formula & symmetry & case & functional & remark & result \\
\hline
Cs$_{2}$CaCd$_{2}$O$_{4}$ & C2/m & $\mathrm{As_{O}}$ defect (6-fold site), 1 in 12 & r2SCAN & - & net magnetic moment of the simulation cell (spin only) 1 Bohr magnetons; largest on-site spin moment 0.438 Bohr magnetons \\
Cs$_{5}$AuO$_{2}$Se & P4/mmm & neutral $\mathrm{Se_{Au}}$ defect, 36-atom cell & r2SCAN & - & net magnetic moment of the simulation cell (spin only) 1 Bohr magnetons; largest on-site spin moment 0.259 Bohr magnetons \\
monoclinic tungstia & P2$_{1}$/c & $\mathrm{Zr_{W}}$ defect (site 2 of 2), 1 in 8 & LDA & doubtful: the moment doesn't fit the electron count, so bands are partly filled on this k-mesh & net magnetic moment of the simulation cell (spin only) 1.333 Bohr magnetons; largest on-site spin moment 0.159 Bohr magnetons \\
Ag2ZnSiTe4 & I-4 & Sb substituting for Si, 12.5% Sb & DD-r2SCANH & - & net magnetic moment of the simulation cell (spin only) 1 Bohr magnetons; largest on-site spin moment 0.121 Bohr magnetons \\
Ba2V3O9 & P21 & Ta substituting for V (site 2 of 3), 1 in 6 & PBEsol & - & net magnetic moment of the simulation cell (spin only) 2 Bohr magnetons; largest on-site spin moment 0.702 Bohr magnetons \\
Ga2S2Te & I41md & Br substituting for Te, 1 in 6 & r2SCAN & - & net magnetic moment of the simulation cell (spin only) 1 Bohr magnetons; largest on-site spin moment 0.136 Bohr magnetons \\
VPO$_{4}$F & C2/c & neutral $\mathrm{v_{P}}$ defect, 28-atom cell & PBEsol & - & net magnetic moment of the simulation cell (spin only) 1 Bohr magnetons; largest on-site spin moment 0.132 Bohr magnetons \\
K$_{2}$BaMnV$_{2}$O$_{8}$ & P$\bar{3}$m1 & neutral $\mathrm{Mn_{V}}$ defect, 28-atom cell & r2SCAN & - & net magnetic moment of the simulation cell (spin only) 12 Bohr magnetons; largest on-site spin moment 4.314 Bohr magnetons \\
InGaP$_{2}$ & R$\bar{3}$m & neutral $\mathrm{V_{In}}$ defect, 32-atom cell & HSE06 & doubtful & net magnetic moment of the simulation cell (spin only) 0.500 Bohr magnetons; largest on-site spin moment 0.067 Bohr magnetons \\
Mg3Ga2O6 & R3m & neutral Mg vacancy (site 1 of 3), 33-atom cell & r2SCAN+D4 & - & net magnetic moment of the simulation cell (spin only) 2 Bohr magnetons; largest on-site spin moment 0.659 Bohr magnetons \\
K$_{2}$CdSn & Cmcm & $\mathrm{Al_{Cd}}$ defect, 1 in 8 & r2SCAN+D3(BJ) & doubtful & net magnetic moment of the simulation cell (spin only) 0.132 Bohr magnetons; largest on-site spin moment 0.009 Bohr magnetons \\
HfNb2TiO8 & C2 & neutral Nb vacancy, 36-atom cell & PBEsol & doubtful & net magnetic moment of the simulation cell (spin only) 0.000 Bohr magnetons \\
Ga$_{7}$AlN$_{8}$ & P3m1 & $\mathrm{C_{N}}$ defect (site 6 of 8), 12.5% C & PBEsol & doubtful: the k-mesh, or the interpolation on it, may be too coarse & net magnetic moment of the simulation cell (spin only) 0.173 Bohr magnetons; largest on-site spin moment 0.100 Bohr magnetons \\
Ga2Te5 & I4/m & Nb substituting for Ga, 25% Nb & r2SCAN+SOC & - & net magnetic moment of the simulation cell (spin only) 1.994 Bohr magnetons; largest on-site spin moment 1.402 Bohr magnetons; maximum absolute local orbital moment 0.043 Bohr magnetons \\
SrIn$_{2}$N$_{2}$ & P6$_{3}$/mmc & neutral $\mathrm{V_{Sr}}$ defect, 40-atom cell & PBEsol & doubtful: the moment doesn't fit the electron count, so bands are partly filled on this k-mesh & net magnetic moment of the simulation cell (spin only) 1.123 Bohr magnetons; largest on-site spin moment 0.077 Bohr magnetons \\
tetragonal lanthanum orthovanadate & I4$_{1}$/amd & $\mathrm{Pt_{V}}$ defect, 12.5% Pt & PBEsol & - & net magnetic moment of the simulation cell (spin only) 1 Bohr magnetons; largest on-site spin moment 0.321 Bohr magnetons \\